First-principles data

Within HSEsol, tetragonal diplatinum silicide is found to have a density of states N(E) averaged over approximately EF ± 0.4 eV of 0.201 states/eV per atom.

The neutral v(Te) defect in trigonal ZrHf2S4Te2 (P-3m1, trigonal) (supercell size: 36 atoms) was studied in MS-PBEl, where its density of states N(E) averaged over approximately EF ± 0.4 eV equals 0.297 states/eV per atom.

Within PBEsol, Ruddlesden-Popper Cu2K3F7 is found to have a density of states N(E) averaged over approximately EF ± 0.4 eV of 0.264 states/eV per atom, a spin polarization near the Fermi level of -33.26 % and a largest local magnetic moment (spin contribution) of 0.693 μ_B.

Ag substituting for Au in SrAu2Ga (P63/mmc) (1 in 16) was studied in r²SCAN, where its density of states N(E) averaged over approximately EF ± 0.4 eV equals 0.443 states/eV per atom.

The neutral v(Al) defect (7-fold site) in orthorhombic Al3Fe2Ca (Cmcm, orthorhombic) (supercell size: 24 atoms) was studied in PBEsol, where its density of states N(E) averaged over approximately EF ± 0.4 eV equals 0.730 states/eV per atom, its spin polarization near the Fermi level equals -23.81 %, its net spin magnetisation per cell equals 10.78 μ_B and its largest local magnetic moment (spin contribution) equals 1.686 μ_B.

Hf3ZnO (Cmcm) was studied in vdW-DF3-opt2, where its density of states N(E) averaged over approximately EF ± 0.4 eV equals 0.621 states/eV per atom.

Within HSE06, a neutral Mn vacancy (next to 3 Ge, 10 Mn and 2 Si) in Mn10Ge3Si3 (P-62m) (32-atom cell) is found to have a density of states N(E) averaged over approximately EF ± 0.4 eV of 0.360 states/eV per atom, a spin polarization near the Fermi level of -40.81 %, a net spin magnetisation per cell of 61.97 μ_B and a largest local magnetic moment (spin contribution) of 3.801 μ_B.

The S(Te) defect (6-fold site) in hexagonal Nb3Te4 (P63/m, hexagonal) (1/16 substitution) was studied in r²SCAN, where its density of states N(E) averaged over approximately EF ± 0.4 eV equals 0.397 states/eV per atom.

Within r²SCAN, the neutral v(Mg) defect in monoclinic IrMgLi2O4 (P2/m, monoclinic) (supercell size: 32 atoms) is found to have a density of states N(E) averaged over approximately EF ± 0.4 eV of 0.218 states/eV per atom, a spin polarization near the Fermi level of -77.54 %, a net spin magnetisation per cell of 5.998 μ_B and a largest local magnetic moment (spin contribution) of 0.857 μ_B.

Within vdW-DF2, a neutral Al vacancy in NbRu3Al2 (P4/mmm) (24-atom cell) is found to have a density of states N(E) averaged over approximately EF ± 0.4 eV of 0.618 states/eV per atom.

tetragonal Bi2Ca4Sb (I-42d, tetragonal) was studied in SCAN, where its density of states N(E) averaged over approximately EF ± 0.4 eV equals 0.571 states/eV per atom.

Within HSE06, monoclinic TaTiO4 (P21/c, monoclinic) is found to have a density of states N(E) averaged over approximately EF ± 0.4 eV of 0.002 states/eV per atom and a largest local magnetic moment (spin contribution) of 0.743 μ_B.

Within PBEsol, tetragonal Rh4LaGe2 (P42/mnm, tetragonal) is found to have a density of states N(E) averaged over approximately EF ± 0.4 eV of 0.702 states/eV per atom, a Voigt–Reuss–Hill shear modulus of 67.63 GPa, a Hill Young's modulus EH of 180.5 GPa, a C11 of 229.2 GPa, a C12 of 170.5 GPa and a C13 of 138.2 GPa.

Within r2SCAN+rVV10, monoclinic La2Mg5Ca (C2/m, monoclinic) is found to have a density of states N(E) averaged over approximately EF ± 0.4 eV of 0.781 states/eV per atom.

The neutral v(Co) defect in tetragonal Co2NiTe4 (I41/amd, tetragonal) (supercell size: 28 atoms) was studied in revTPSS, where its density of states N(E) averaged over approximately EF ± 0.4 eV equals 0.526 states/eV per atom.

The P(S) defect (site 7 of 10) in monoclinic MoNbTa3S10 (Cm, monoclinic) (1/30 substitution) was studied in HISS (remark: doubtful: the average over energy may be far from the value at the Fermi level itself, and can even change the other way), where its density of states N(E) averaged over approximately EF ± 0.4 eV equals 0.424 states/eV per atom.

Within r2SCAN+SOC, a neutral In vacancy in Zr2Pd2Ag2InAl (P-4m2) (32-atom cell) is found to have a density of states N(E) averaged over approximately EF ± 0.4 eV of 0.470 states/eV per atom.

Na substituting for Sc in AlB2-type ScB2 (P6/mmm) (1 in 8) was studied in LAK, where its density of states N(E) averaged over approximately EF ± 0.4 eV equals 0.213 states/eV per atom.

The Pt(Pd) defect (site 2 of 3) in rhombohedral Pd4Zr3 (R-3, rhombohedral) (1/16 substitution) was studied in r2SCAN+SOC, where its density of states N(E) averaged over approximately EF ± 0.4 eV equals 0.695 states/eV per atom.

orthorhombic Ir6Mo5Ta (Pmm2, orthorhombic) was studied in PBEsol, where its density of states N(E) averaged over approximately EF ± 0.4 eV equals 0.632 states/eV per atom and its ΔH_mix relative to MoIr (Pmma) and TaIr (Pmma) equals -6.566 meV atom⁻¹.

The Nb(Ta) defect in tetragonal Mo2W4VTa (P-4m2, tetragonal) (1/4 substitution) was studied in HSE06, where its density of states N(E) averaged over approximately EF ± 0.4 eV equals 0.363 states/eV per atom.

A neutral In-on-Co antisite in CoCuIn2 (P4/mmm) (32-atom cell) was studied in PBEsol, where its density of states N(E) averaged over approximately EF ± 0.4 eV equals 0.435 states/eV per atom, its spin polarization near the Fermi level equals -1.29 %, its net spin magnetisation per cell equals 1.164 μ_B and its largest local magnetic moment (spin contribution) equals 0.715 μ_B.

A neutral Y vacancy (site 1 of 3) in Y5Zr3N8 (R-3m) (32-atom cell) was studied in PBEsol, where its density of states N(E) averaged over approximately EF ± 0.4 eV equals 0.134 states/eV per atom.

Within HSE06, orthorhombic Ru6WTi4Ta (Imm2, orthorhombic) is found to have a density of states N(E) averaged over approximately EF ± 0.4 eV of 0.432 states/eV per atom and a ΔH_mix relative to Ta5WRu6 (Immm) and Ti5WRu6 (Immm) of 31.48 meV atom⁻¹.

Within PBEsol, the Mo(Ti) defect in D019 InTi3 (1/18 substitution) is found to have a density of states N(E) averaged over approximately EF ± 0.4 eV of 1.216 states/eV per atom.

Within vdW-DF2, monoclinic ordered Sb2AsTe1.5Se0.5 (Cm, monoclinic) is found to have a density of states N(E) averaged over approximately EF ± 0.4 eV of 0.209 states/eV per atom.

Within LDA, the neutral v(Si) defect in tetragonal ordered Pt2Ge0.5Si0.5 (P4/mmm, tetragonal) (supercell size: 24 atoms) is found to have a density of states N(E) averaged over approximately EF ± 0.4 eV of 0.348 states/eV per atom.

Within PBEsol, the Pt(Ni) defect in rhombohedral Cu3Ni2Co2 (R-3m, rhombohedral) (x_Pt = 12.5%) is found to have a density of states N(E) averaged over approximately EF ± 0.4 eV of 0.915 states/eV per atom, a spin polarization near the Fermi level of -56.33 %, a net spin magnetisation per cell of 17.38 μ_B and a largest local magnetic moment (spin contribution) of 1.714 μ_B.

A neutral Pd-on-Nb antisite in Nb4Pd5 (I4/mmm) (27-atom cell) was studied in PBEsol, where its density of states N(E) averaged over approximately EF ± 0.4 eV equals 0.828 states/eV per atom.

A neutral Zn-on-La antisite (site 1 of 2) in La3ZnO6 (Cmc21) (40-atom cell) was studied in optB88-vdW, where its density of states N(E) averaged over approximately EF ± 0.4 eV equals 0.948 states/eV per atom.

Within r²SCAN, the Cd(In) defect (site 2 of 4) in trigonal BiSnAu3In4 (P3m1, trigonal) (1/16 substitution) is found to have a density of states N(E) averaged over approximately EF ± 0.4 eV of 0.346 states/eV per atom.

Within r2SCAN+D3(BJ), the neutral Pt(Ir) defect (4-fold site) in tetragonal Ga4PtIr3Sr2 (P-4m2, tetragonal) (supercell size: 30 atoms) is found to have a density of states N(E) averaged over approximately EF ± 0.4 eV of 0.370 states/eV per atom.